DFT results

With DFT-PBE, we obtain for the CuAu-type NiPt (1 1 0) surface (9.6 Å film) a net magnetization of 0.57 μ_B/atom.
With DFT-PBEsol, we obtain for the (001) surface of Co (space group Fm-3m) (15.6 Å film) a net magnetization of 1.65 μ_B/atom.